compound	system	method	remark	CQ(¹¹⁵In) [MHz]	η	Voronoi spin population of the atom [electrons]	PAW-sphere s spin population of the atom [electrons]	integrated p spin density inside the atomic PAW sphere [electrons]
bixbyite In2O3	zirconium-for-indium substitution adjacent to an oxygen interstitial, charge 0, spin 1/2, on the In site with 6 O at a mean 2.19 Å, about C1 symmetry, nucleus: In with 6 O at 2.13 to 2.27 Å, 3.11 Å from the atom with the most spin	HSE	this charge is never the stable one	168	0.08	-0.003	-0.002	-0.002